First-principles data

At the DFT-r2SCAN level, BiIn2IrO8 (Cmmm) shows a magnitude of ms(Ir) with SOC of 0.74 μ_B. At the DFT-r2SCAN level, the 193Ir Mössbauer spectrum of La2Ir4AlSn3 (P-4m2) shows a site-averaged isomer shift δIS (rel. to Ir metal) of -0.05 mm/s.